Relaxed structures from a DFT study of these cases:
- a Ge dangling bond (backed by two Ge and one Si) with N in place of the Ge near the interface of SiO2 on relaxed Si0.25Ge0.75(001)
- a Ge dangling bond (backed by two Ge and one Si) near the interface of SiO2 on relaxed Si0.25Ge0.75(001)

They can include metastable forms and reference structures, such as a clean host or a free molecule. Learned potentials proposed many of the starting structures, and made any amorphous part.

A periodic cell (Ge69H3NO72Si66, charge -2), relaxed in r2SCAN:
211
Lattice="11.2212 0 0 0 11.2212 0 0.0683 0.5976 30.4881" pbc="T T T"
N 2.054 6.637 0.051
O 10.799 5.44 0.168
O 11.073 0.311 0.409
O 5.407 9.312 0.413
O 3.557 11.095 0.442
Ge 6.638 1.208 0.515
Si 4.846 4.834 0.666
Si 6.716 6.408 0.723
Si 0.926 1.466 0.811
Si 9.716 4.506 0.898
Si 10.104 10.289 0.918
Ge 2.799 5.873 1.461
Si 5.835 8.381 1.703
Si 2.719 0.357 1.809
Ge 0.167 8.487 1.831
Ge 5.647 2.969 1.941
Ge 8.305 0.166 1.989
Ge 11.026 3.004 2.144
Ge 8.364 5.795 2.305
Ge 4.121 7.282 3.121
Ge 1.436 4.498 3.207
Ge 4.112 1.637 3.302
Ge 6.986 9.845 3.309
Ge 1.468 9.997 3.258
Ge 9.831 7.396 3.417
Ge 9.646 1.573 3.505
Ge 7.011 4.247 3.551
Ge 5.524 0.113 4.664
Ge 11.216 0.139 4.721
Si 2.751 3.069 4.692
Ge 5.471 5.79 4.668
Ge 11.196 5.823 4.707
Si 2.855 8.66 4.689
Si 8.394 8.636 4.834
Si 8.398 2.966 4.964
Ge 1.372 1.64 6.093
Si 4.129 4.396 6.107
Ge 1.426 7.243 6.074
Ge 6.951 7.198 6.097
Si 4.163 9.996 6.123
Ge 6.947 1.516 6.16
Si 9.824 4.419 6.162
Si 9.801 10.003 6.154
Ge 2.787 0.197 7.504
Ge 5.537 2.995 7.511
Ge 11.201 3.025 7.545
Ge 2.779 5.8 7.52
Ge 8.388 5.797 7.518
Ge 5.556 8.622 7.52
Ge 11.205 8.611 7.528
Ge 8.417 0.155 7.561
Ge 4.155 1.607 8.975
Ge 9.797 1.611 8.973
Ge 1.398 4.39 8.978
Ge 7.005 4.361 8.95
Ge 4.164 7.222 8.961
Ge 9.774 7.217 8.965
Ge 1.408 9.999 8.969
Ge 7.002 9.972 8.97
Si 2.803 3.021 10.377
Si 8.425 3.003 10.365
Ge 5.567 5.778 10.352
Ge 11.167 5.768 10.375
Si 2.806 8.615 10.379
Si 8.39 8.611 10.37
Ge 5.591 11.403 10.375
Ge 11.202 11.4 10.39
Si 4.174 4.39 11.748
Ge 1.4 7.183 11.74
Si 4.2 9.987 11.743
Si 9.766 9.985 11.718
Ge 1.427 1.631 11.78
Ge 7.04 1.623 11.766
Si 9.783 4.357 11.764
Ge 6.99 7.202 11.753
Ge 5.617 3.075 13.145
Ge 8.39 5.752 13.139
Ge 11.14 8.572 13.075
Ge 2.872 11.407 13.147
Ge 11.208 3.031 13.203
Ge 2.788 5.742 13.183
Ge 5.554 8.597 13.18
Ge 8.446 11.389 13.162
Ge 1.356 9.972 14.415
Ge 4.315 1.627 14.578
Ge 9.813 1.612 14.617
Ge 9.803 7.124 14.551
Ge 4.105 7.204 14.624
Ge 7.06 9.946 14.573
Ge 1.421 4.364 14.715
Ge 6.969 4.471 14.67
Si 2.63 8.608 15.918
Si 8.491 8.567 15.942
Si 2.856 2.892 16.045
Si 8.402 3.024 15.975
Ge 0.056 11.366 15.955
Ge 5.747 11.391 16.009
Ge 11.219 5.848 16.123
Ge 5.542 5.939 16.131
Ge 3.749 10.383 17.021
Si 2.019 0.874 17.124
Si 10.294 9.545 17.145
Si 0.811 7.851 17.281
Si 7.224 1.566 17.371
Si 4.26 4.305 17.374
Si 7.037 7.416 17.414
Ge 9.882 4.225 17.454
H 10.898 3.185 17.951
O 8.42 0.951 18.364
O 7.732 6.316 18.384
Si 5.538 2.674 18.54
O 3.317 5.08 18.524
O 6.464 8.575 18.452
H 3.937 10.025 18.493
O 9.906 9.995 18.692
O 1.849 0.803 18.791
O 4.36 1.595 18.944
O 1.016 7.694 18.933
Si 8.867 5.508 19.198
Si 9.005 11.112 19.443
O 0.896 5.187 19.63
Si 2.939 1.569 19.716
Si 2.392 4.61 19.768
O 9.943 6.589 19.776
O 2.298 3.028 19.869
O 6.152 3.178 19.956
Si 0.325 6.665 19.977
Si 6.636 9.165 19.952
O 7.699 10.375 20.067
O 8.134 4.818 20.474
O 5.197 9.701 20.505
O 9.928 0.619 20.586
Si 6.704 4.266 20.997
O 7.121 7.992 20.977
O 5.585 5.432 21.084
O 3.228 0.971 21.173
O 2.98 5.109 21.177
O 3.937 7.508 21.226
O 0.675 7.041 21.502
Si 4.208 5.988 21.71
Si 4.397 8.977 21.727
Si 10.583 11.474 22.044
O 3.113 9.82 22.207
O 0.982 11.523 22.202
O 10.175 9.931 22.254
O 6.93 3.495 22.385
Si 2.586 11.354 22.389
Si 6.936 7.989 22.593
O 5.508 8.726 22.907
O 7.003 6.479 23.143
Si 0.473 6.766 23.082
O 9.95 1.201 23.187
O 4.214 5.885 23.317
O 8.106 8.79 23.311
O 11.044 5.318 23.408
Si 9.666 9.076 23.515
O 10.61 7.799 23.655
O 3.151 0.646 23.812
O 1.881 6.953 23.846
Si 6.614 3.066 23.907
O 5.266 2.191 23.987
O 7.795 2.107 24.427
Si 3.209 6.323 24.519
Si 9.387 1.887 24.551
O 10.076 3.324 24.72
Si 7.203 5.906 24.656
O 6.496 4.448 24.756
Si 10.22 4.922 24.76
Si 4.162 1.385 24.856
O 8.786 5.674 24.853
O 9.728 9.877 24.872
O 2.868 5.018 25.383
O 3.947 7.43 25.428
O 3.296 2.466 25.668
O 6.557 7.018 25.654
O 9.676 0.989 25.864
O 4.877 11.599 25.914
O 11.079 5.365 26.039
Si 10.253 10.71 26.116
O 0.651 10.761 26.116
Si 3.337 3.884 26.432
Si 5.223 7.614 26.42
O 5.272 9.18 26.842
O 4.808 4.187 27.018
Si 4.571 10.615 27.193
O 2.962 10.511 27.266
O 9.777 9.952 27.455
Si 1.488 11.11 27.471
O 1.379 1.479 27.657
O 2.358 3.847 27.684
Si 10.893 5.24 27.651
O 5.061 6.711 27.744
O 9.401 5.786 27.992
O 11.032 3.655 28.058
O 6.985 4.885 28.192
Si 5.393 5.172 28.161
Si 1.231 2.919 28.358
O 0.829 6.085 28.36
O 5.06 11.198 28.633
O 0.781 10.42 28.733
Si 10.568 9.655 28.865
Si 8.193 5.558 29.04
O 10.932 8.148 29.204
O 4.735 4.883 29.595
O 7.581 6.92 29.72
H 7.376 2.389 29.76
Si 0.693 6.94 29.776
O 1.517 2.794 29.93
O 9.591 10.301 29.973
O 8.735 4.564 30.214
Si 5.091 11.359 30.284

A periodic cell (Ge69H3NO72Si66, charge -2), relaxed in r2SCAN:
211
Lattice="11.2212 0 0 0 11.2212 0 0.0683 0.5976 30.4881" pbc="T T T"
O 10.35 5.61 0.121
N 0.906 7.626 0.325
O 11.106 0.354 0.352
O 3.544 11.1 0.428
Ge 6.657 1.114 0.531
O 5.313 9.241 0.469
Si 0.97 1.482 0.829
Si 4.743 4.798 0.766
Si 6.637 6.319 0.761
Si 10.046 10.396 0.797
Si 9.557 4.46 0.921
Ge 2.711 5.902 1.565
Si 5.829 8.302 1.723
Ge 0.084 8.525 1.653
Si 2.736 0.311 1.823
Ge 5.643 2.893 1.904
Ge 8.321 0.148 2.052
Ge 11.062 3.053 2.112
Ge 8.239 5.684 2.384
Ge 4.197 7.109 3.171
Ge 1.553 9.85 3.174
Ge 4.158 1.553 3.315
Ge 1.537 4.421 3.271
Ge 9.871 7.231 3.33
Ge 7.025 9.752 3.31
Ge 9.715 1.568 3.488
Ge 6.948 4.11 3.616
Ge 0.026 11.242 4.644
Si 2.795 2.952 4.731
Ge 0.028 5.724 4.708
Si 2.909 8.524 4.671
Ge 5.568 11.246 4.667
Ge 5.504 5.699 4.757
Si 8.475 8.527 4.783
Si 8.431 2.884 4.98
Ge 1.428 1.491 6.067
Ge 7.041 7.096 6.109
Ge 1.45 7.165 6.079
Si 4.206 9.89 6.109
Si 9.841 9.915 6.121
Ge 6.985 1.426 6.169
Si 4.146 4.301 6.155
Si 9.867 4.335 6.164
Ge 0.029 2.907 7.511
Ge 5.577 2.91 7.528
Ge 2.797 5.721 7.535
Ge 8.456 5.709 7.545
Ge 0.019 8.542 7.523
Ge 5.624 8.534 7.504
Ge 2.833 11.299 7.508
Ge 8.457 11.284 7.549
Ge 4.208 7.146 8.948
Ge 4.189 1.519 8.975
Ge 9.833 1.527 8.96
Ge 1.423 4.296 8.97
Ge 7.045 4.284 8.96
Ge 9.82 7.147 8.976
Ge 1.444 9.914 8.98
Ge 7.04 9.896 8.969
Si 2.84 2.947 10.373
Si 8.467 2.926 10.363
Ge 5.604 5.709 10.352
Ge 11.207 5.69 10.376
Si 2.852 8.535 10.378
Si 8.427 8.542 10.372
Ge 5.631 11.332 10.375
Ge 11.239 11.33 10.389
Si 4.207 4.325 11.746
Ge 1.445 7.107 11.739
Si 4.235 9.924 11.739
Si 9.8 9.921 11.721
Ge 1.457 1.57 11.776
Ge 7.076 1.558 11.768
Si 9.813 4.293 11.763
Ge 7.021 7.142 11.752
Ge 5.656 3.022 13.144
Ge 8.422 5.698 13.136
Ge 11.181 8.509 13.071
Ge 2.905 11.352 13.137
Ge 11.241 2.977 13.2
Ge 2.826 5.679 13.188
Ge 5.59 8.544 13.178
Ge 8.481 11.332 13.168
Ge 1.388 9.927 14.408
Ge 4.338 1.58 14.569
Ge 9.841 1.573 14.619
Ge 9.832 7.072 14.551
Ge 4.135 7.163 14.62
Ge 7.086 9.897 14.58
Ge 1.444 4.316 14.716
Ge 6.993 4.437 14.671
Si 8.523 8.521 15.944
Si 2.662 8.571 15.915
Ge 0.093 11.33 15.947
Si 2.886 2.854 16.038
Si 8.431 3.001 15.971
Ge 5.763 11.352 16.003
Ge 11.247 5.806 16.13
Ge 5.571 5.918 16.134
Ge 3.771 10.348 17.03
Si 2.049 0.846 17.128
Si 10.325 9.513 17.131
Si 7.226 1.55 17.343
Si 0.838 7.821 17.269
Si 4.266 4.297 17.365
Si 7.066 7.392 17.433
Ge 9.9 4.199 17.474
H 10.914 3.16 17.979
O 8.43 0.919 18.306
O 7.732 6.275 18.405
Si 5.558 2.683 18.529
O 3.3 5.082 18.493
O 6.521 8.566 18.472
H 3.964 9.99 18.502
O 9.937 9.979 18.676
O 1.877 0.81 18.795
O 1.039 7.691 18.923
O 4.386 1.606 18.955
Si 8.888 5.495 19.219
Si 9.045 11.119 19.401
Si 2.96 1.591 19.715
O 0.905 5.21 19.685
Si 2.405 4.632 19.767
O 9.954 6.601 19.769
O 2.314 3.048 19.869
O 6.191 3.214 19.927
Si 0.332 6.696 19.989
Si 6.693 9.174 19.966
O 7.754 10.388 20.069
O 9.99 0.701 20.477
O 8.168 4.821 20.518
O 5.254 9.716 20.515
Si 6.704 4.303 20.986
O 5.612 5.498 21.027
O 7.176 8.006 21.001
O 3.249 1.007 21.178
O 3.019 5.146 21.16
O 3.972 7.549 21.276
O 0.651 7.151 21.5
Si 4.246 6.016 21.707
Si 4.457 9.017 21.753
Si 10.605 11.58 21.957
O 3.175 9.865 22.23
O 10.06 10.077 22.167
O 1 11.507 22.172
O 6.806 3.557 22.397
Si 2.607 11.385 22.388
Si 6.984 7.991 22.615
O 5.58 8.777 22.926
O 10.034 1.41 23.046
Si 0.536 6.974 23.102
O 6.973 6.488 23.189
O 4.263 5.856 23.314
O 8.209 8.695 23.341
O 11.04 5.592 23.512
Si 9.699 9.237 23.485
O 10.84 8.141 23.716
O 3.147 0.704 23.811
O 1.991 7.047 23.777
Si 6.607 3.119 23.933
O 5.251 2.271 24.118
O 7.809 2.114 24.301
Si 9.418 2.081 24.396
Si 3.24 6.321 24.493
O 9.961 3.572 24.555
Si 7.224 5.983 24.722
O 9.636 10.193 24.74
O 6.626 4.475 24.83
Si 10.215 5.128 24.832
Si 4.119 1.422 24.904
O 8.817 5.934 24.958
O 2.806 5.017 25.322
O 3.947 7.393 25.456
O 9.817 1.295 25.743
O 3.207 2.47 25.713
O 6.533 7.062 25.719
Si 10.207 10.972 26
O 4.787 11.607 25.962
O 0.601 10.847 26.075
O 11.077 5.385 26.167
Si 3.249 3.916 26.421
Si 5.187 7.618 26.476
O 5.172 9.187 26.877
O 4.702 4.239 27.032
Si 4.482 10.62 27.239
O 9.528 10.333 27.307
O 2.869 10.546 27.355
Si 1.376 11.124 27.487
O 2.246 3.911 27.657
O 1.26 1.49 27.757
Si 10.838 5.314 27.784
O 5.021 6.728 27.808
O 9.275 5.681 28.014
O 6.862 4.802 28.25
Si 5.288 5.172 28.225
O 11.033 3.758 28.27
Si 1.212 2.954 28.434
O 0.62 6.343 28.544
O 0.56 10.329 28.619
Si 10.23 9.822 28.685
O 5.029 11.165 28.669
O 10.193 8.237 28.88
Si 8.089 5.45 29.085
O 4.601 4.915 29.651
H 7.404 2.237 29.758
O 7.501 6.817 29.767
Si 11.261 7.323 29.774
O 9.414 10.545 29.871
O 1.639 2.807 29.974
O 8.611 4.427 30.251
Si 5.079 11.299 30.318

A periodic cell (Ge69H3NO72Si66), relaxed in r2SCAN:
211
Lattice="11.2212 0 0 0 11.2212 0 0.0683 0.5976 30.4881" pbc="T T T"
O 10.589 5.401 0.24
O 11.188 0.305 0.379
O 5.368 9.315 0.427
O 3.572 11.136 0.405
Ge 6.659 1.207 0.493
Si 4.674 4.912 0.629
Si 6.625 6.405 0.742
N 1.321 7.154 0.687
Si 0.996 1.492 0.843
Si 10.134 10.339 0.78
Si 9.545 4.394 0.941
Ge 2.596 6.014 1.666
Si 5.829 8.392 1.704
Si 2.776 0.348 1.804
Ge 0.226 8.429 1.784
Ge 5.57 2.984 1.892
Ge 8.344 0.147 2.005
Ge 10.986 2.966 2.138
Ge 8.238 5.714 2.332
Ge 4.167 7.277 3.174
Ge 1.594 9.921 3.213
Ge 4.152 1.593 3.314
Ge 1.382 4.432 3.254
Ge 9.85 7.234 3.345
Ge 7.012 9.814 3.301
Ge 9.668 1.525 3.531
Ge 6.929 4.164 3.577
Si 2.773 3.013 4.684
Ge 5.456 5.727 4.711
Si 2.884 8.599 4.733
Ge 5.568 11.304 4.675
Ge 11.226 11.252 4.677
Ge 11.194 5.757 4.752
Si 8.459 8.583 4.76
Si 8.379 2.905 4.962
Ge 1.396 1.555 6.048
Si 4.11 4.343 6.136
Ge 7.002 7.144 6.059
Ge 1.427 7.196 6.095
Si 9.821 9.931 6.143
Si 4.203 9.96 6.129
Ge 6.96 1.468 6.189
Si 9.808 4.35 6.17
Ge 2.811 0.147 7.501
Ge 11.21 2.939 7.513
Ge 5.543 2.952 7.524
Ge 8.398 5.744 7.524
Ge 2.775 5.752 7.539
Ge 5.608 8.572 7.499
Ge 11.215 8.564 7.54
Ge 8.44 11.317 7.556
Ge 4.194 7.176 8.941
Ge 4.166 1.561 8.98
Ge 9.815 1.552 8.968
Ge 1.398 4.323 8.964
Ge 7.01 4.321 8.956
Ge 9.784 7.167 8.967
Ge 7.025 9.925 8.97
Ge 1.423 9.959 8.966
Si 2.812 2.976 10.373
Si 8.441 2.958 10.351
Ge 5.582 5.743 10.356
Ge 11.178 5.711 10.363
Si 2.835 8.573 10.357
Si 8.407 8.566 10.369
Ge 5.61 11.359 10.369
Ge 11.224 11.359 10.392
Si 4.185 4.351 11.739
Ge 1.422 7.137 11.716
Si 4.217 9.946 11.734
Si 9.784 9.943 11.713
Ge 1.443 1.592 11.783
Ge 7.058 1.584 11.757
Si 9.793 4.314 11.757
Ge 7.004 7.169 11.755
Ge 5.636 3.042 13.132
Ge 8.411 5.722 13.13
Ge 11.163 8.529 13.061
Ge 2.892 11.368 13.139
Ge 11.222 2.998 13.196
Ge 2.804 5.707 13.173
Ge 5.572 8.569 13.18
Ge 8.466 11.353 13.153
Ge 1.374 9.934 14.405
Ge 9.821 7.094 14.546
Ge 4.333 1.593 14.562
Ge 9.828 1.581 14.609
Ge 4.12 7.173 14.614
Ge 7.077 9.924 14.573
Ge 1.431 4.338 14.704
Ge 6.986 4.449 14.653
Si 8.515 8.548 15.938
Si 2.648 8.578 15.912
Ge 0.076 11.336 15.937
Si 2.872 2.864 16.017
Si 8.42 3.009 15.953
Ge 5.765 11.376 16.006
Ge 11.236 5.824 16.12
Ge 5.57 5.921 16.114
Ge 3.771 10.355 17.007
Si 2.04 0.847 17.104
Si 10.315 9.531 17.149
Si 4.278 4.284 17.331
Si 0.829 7.829 17.283
Si 7.242 1.568 17.36
Ge 9.897 4.197 17.442
Si 7.058 7.407 17.418
H 10.912 3.149 17.924
O 8.453 0.952 18.32
O 7.751 6.293 18.369
Si 5.545 2.67 18.527
O 3.338 5.085 18.459
O 6.499 8.566 18.459
H 3.96 9.995 18.478
O 9.934 10.006 18.688
O 1.874 0.782 18.768
O 4.393 1.556 18.906
O 1.03 7.667 18.931
Si 8.88 5.48 19.187
Si 9.032 11.135 19.424
O 0.922 5.15 19.571
Si 2.971 1.553 19.682
Si 2.429 4.601 19.711
O 2.35 3.021 19.801
O 9.964 6.55 19.766
O 6.083 3.234 19.95
Si 0.347 6.613 19.959
Si 6.668 9.183 19.953
O 7.719 10.406 20.043
O 9.944 0.686 20.549
O 8.136 4.79 20.456
O 5.224 9.713 20.5
Si 6.685 4.303 20.983
O 7.171 8.033 20.997
O 3.027 5.105 21.113
O 5.624 5.522 21.09
O 3.252 0.985 21.151
O 3.911 7.541 21.201
O 0.715 6.926 21.493
Si 4.209 6.024 21.676
Si 4.402 8.996 21.712
Si 10.595 11.542 22.009
O 3.127 9.85 22.205
O 10.158 9.998 22.181
O 0.994 11.559 22.183
O 6.871 3.541 22.379
Si 2.597 11.383 22.368
Si 6.959 8.043 22.609
O 5.499 8.717 22.901
Si 0.465 6.759 23.077
O 9.986 1.288 23.162
O 7.1 6.545 23.186
O 4.179 5.916 23.287
O 8.081 8.925 23.331
Si 9.669 9.117 23.426
O 10.516 7.771 23.488
O 11.101 5.324 23.553
O 3.156 0.693 23.791
Si 6.606 3.134 23.912
O 1.854 7.037 23.861
O 5.253 2.274 24.056
O 7.81 2.181 24.387
Si 9.395 1.948 24.529
Si 3.188 6.37 24.489
Si 7.258 5.963 24.696
O 10.097 3.358 24.849
O 6.532 4.514 24.771
O 9.922 9.872 24.786
Si 4.13 1.435 24.856
Si 10.261 4.958 24.898
O 8.831 5.724 24.981
O 2.832 5.066 25.364
O 3.95 7.459 25.405
O 3.222 2.484 25.68
O 6.574 7.066 25.687
O 9.628 0.988 25.814
O 4.825 11.64 25.925
Si 10.277 10.75 26.043
O 11.114 5.402 26.206
O 0.666 10.88 26.154
Si 3.282 3.92 26.401
Si 5.216 7.655 26.398
O 5.244 9.216 26.841
O 4.752 4.215 27.003
Si 4.558 10.652 27.195
O 9.728 9.953 27.346
O 2.953 10.561 27.37
Si 1.468 11.134 27.537
O 2.304 3.9 27.669
O 5.02 6.756 27.732
Si 10.913 5.317 27.814
O 1.327 1.483 27.859
Si 5.336 5.213 28.126
O 9.391 5.814 28.109
O 6.925 4.902 28.183
O 11.064 3.755 28.286
Si 1.26 2.972 28.459
O 0.783 6.259 28.607
O 5.103 11.219 28.63
O 0.728 10.289 28.702
Si 10.43 9.712 28.781
Si 8.121 5.538 29.064
O 10.557 8.222 29.357
O 4.641 4.959 29.565
H 7.408 2.347 29.73
O 7.503 6.888 29.763
O 9.517 10.516 29.846
O 1.644 2.882 30.022
Si 0.338 7.089 29.964
O 8.595 4.49 30.228
Si 5.109 11.367 30.266

A periodic cell (Ge69H3NO72Si66, charge +1, net moment 1 μB), relaxed in r2SCAN:
211
Lattice="11.2212 0 0 0 11.2212 0 0.0683 0.5976 30.4881" pbc="T T T"
O 10.599 5.397 0.244
O 11.187 0.313 0.381
O 5.369 9.313 0.423
O 3.572 11.133 0.405
Ge 6.654 1.206 0.48
Si 4.671 4.909 0.616
Si 6.628 6.401 0.733
N 1.317 7.157 0.68
Si 0.995 1.499 0.841
Si 10.129 10.346 0.76
Si 9.546 4.389 0.924
Ge 2.591 6.018 1.65
Si 5.829 8.394 1.699
Si 2.779 0.346 1.8
Ge 0.226 8.431 1.767
Ge 5.567 2.984 1.88
Ge 8.34 0.152 1.99
Ge 10.98 2.969 2.146
Ge 8.242 5.711 2.325
Ge 1.38 4.438 3.241
Ge 4.155 7.283 3.159
Ge 1.589 9.921 3.199
Ge 4.151 1.599 3.305
Ge 9.85 7.235 3.327
Ge 7.015 9.818 3.29
Ge 9.658 1.525 3.522
Ge 6.927 4.166 3.562
Si 2.769 3.018 4.679
Ge 5.448 5.741 4.7
Ge 11.192 5.762 4.749
Si 2.88 8.6 4.731
Ge 5.568 11.307 4.671
Ge 11.227 11.252 4.671
Si 8.455 8.581 4.755
Si 8.371 2.91 4.963
Ge 1.394 1.556 6.037
Ge 6.998 7.144 6.048
Si 4.112 4.347 6.122
Ge 1.426 7.197 6.085
Si 9.821 9.93 6.13
Si 4.202 9.962 6.117
Ge 6.957 1.468 6.184
Si 9.806 4.353 6.159
Ge 2.809 0.149 7.503
Ge 11.211 2.941 7.514
Ge 5.538 2.957 7.527
Ge 8.394 5.748 7.526
Ge 2.778 5.755 7.541
Ge 5.605 8.573 7.502
Ge 11.214 8.566 7.544
Ge 8.44 11.314 7.556
Ge 4.194 7.177 8.938
Ge 4.163 1.561 8.977
Ge 9.814 1.553 8.961
Ge 1.4 4.324 8.957
Ge 7.008 4.323 8.951
Ge 9.783 7.168 8.962
Ge 7.023 9.925 8.965
Ge 1.424 9.96 8.961
Si 2.809 2.977 10.381
Si 8.44 2.958 10.356
Ge 5.582 5.745 10.367
Ge 11.18 5.714 10.369
Si 2.832 8.574 10.367
Si 8.405 8.566 10.376
Ge 5.609 11.361 10.377
Ge 11.224 11.362 10.398
Si 4.184 4.351 11.742
Ge 1.423 7.136 11.72
Si 4.217 9.944 11.735
Si 9.785 9.942 11.712
Ge 1.441 1.591 11.785
Ge 7.058 1.584 11.758
Si 9.795 4.315 11.755
Ge 7.005 7.171 11.759
Ge 5.637 3.043 13.143
Ge 8.413 5.722 13.137
Ge 11.162 8.529 13.072
Ge 2.892 11.368 13.147
Ge 11.22 2.999 13.205
Ge 2.804 5.706 13.186
Ge 5.571 8.57 13.192
Ge 8.467 11.353 13.162
Ge 1.377 9.932 14.409
Ge 4.334 1.59 14.566
Ge 9.831 1.579 14.616
Ge 9.821 7.092 14.554
Ge 4.121 7.172 14.623
Ge 7.08 9.922 14.579
Ge 1.429 4.336 14.713
Ge 6.989 4.452 14.658
Si 8.514 8.546 15.946
Si 2.65 8.578 15.92
Ge 0.079 11.331 15.944
Si 2.873 2.86 16.02
Si 8.423 3.012 15.959
Ge 5.767 11.376 16.012
Ge 11.233 5.821 16.132
Ge 5.574 5.92 16.122
Ge 3.776 10.353 17.015
Si 2.044 0.844 17.11
Si 10.314 9.527 17.156
Si 4.28 4.28 17.33
Si 0.83 7.829 17.292
Si 7.245 1.57 17.363
Si 7.059 7.408 17.433
Ge 9.899 4.192 17.458
H 10.916 3.141 17.922
O 8.464 0.952 18.304
O 3.338 5.092 18.442
O 7.757 6.285 18.366
Si 5.544 2.668 18.535
O 6.502 8.563 18.471
H 3.97 9.99 18.483
O 9.928 10.002 18.689
O 1.879 0.776 18.769
O 4.398 1.548 18.913
O 1.033 7.669 18.935
Si 8.88 5.481 19.201
Si 9.03 11.139 19.423
O 0.924 5.148 19.548
Si 2.972 1.553 19.687
Si 2.431 4.604 19.697
O 2.355 3.023 19.775
O 9.97 6.551 19.765
O 6.081 3.251 19.944
Si 0.352 6.607 19.96
Si 6.666 9.193 19.965
O 7.707 10.425 20.033
O 9.944 0.692 20.539
O 8.135 4.796 20.466
O 5.218 9.718 20.502
Si 6.679 4.313 20.99
O 7.181 8.057 21.015
O 3.032 5.105 21.096
O 5.624 5.535 21.097
O 3.237 0.996 21.159
O 3.905 7.548 21.195
O 0.732 6.897 21.492
Si 4.202 6.032 21.673
Si 4.394 9.001 21.715
Si 10.582 11.538 22.005
O 3.117 9.854 22.201
O 10.133 9.995 22.163
O 0.978 11.552 22.184
O 6.857 3.539 22.379
Si 2.582 11.384 22.372
Si 6.956 8.063 22.628
O 5.488 8.724 22.906
Si 0.447 6.739 23.072
O 9.962 1.282 23.151
O 7.101 6.56 23.193
O 4.153 5.925 23.283
O 10.464 7.732 23.427
O 8.067 8.951 23.365
Si 9.663 9.107 23.413
O 11.094 5.301 23.553
O 3.137 0.692 23.796
Si 6.588 3.136 23.913
O 1.822 7.039 23.877
O 5.231 2.281 24.056
O 7.79 2.182 24.387
Si 9.372 1.934 24.522
Si 3.166 6.375 24.49
Si 7.252 5.962 24.697
O 6.513 4.519 24.765
O 10.009 9.832 24.77
Si 4.113 1.437 24.856
O 10.086 3.336 24.86
Si 10.25 4.937 24.895
O 8.822 5.706 24.986
O 2.819 5.067 25.363
O 3.937 7.46 25.405
O 3.203 2.481 25.687
O 6.566 7.062 25.692
O 9.592 0.949 25.791
O 4.813 11.642 25.923
Si 10.286 10.735 26.028
O 11.107 5.386 26.202
O 0.667 10.915 26.168
Si 3.271 3.921 26.397
Si 5.205 7.654 26.393
O 5.237 9.216 26.84
O 4.744 4.213 26.997
Si 4.552 10.651 27.188
O 9.734 9.931 27.329
O 2.951 10.561 27.387
Si 1.469 11.141 27.552
O 2.3 3.91 27.674
O 5.008 6.757 27.732
Si 10.91 5.314 27.806
O 1.337 1.485 27.903
Si 5.327 5.214 28.113
O 9.39 5.819 28.107
O 6.917 4.904 28.177
O 11.061 3.759 28.302
Si 1.262 2.983 28.47
O 0.777 6.265 28.597
O 5.106 11.219 28.625
O 0.722 10.283 28.707
Si 10.425 9.707 28.768
Si 8.116 5.54 29.05
O 10.543 8.224 29.37
O 4.637 4.957 29.559
H 7.405 2.358 29.724
O 7.501 6.89 29.759
O 9.513 10.523 29.83
O 1.644 2.91 30.04
Si 0.333 7.089 29.952
O 8.589 4.494 30.22
Si 5.107 11.362 30.254
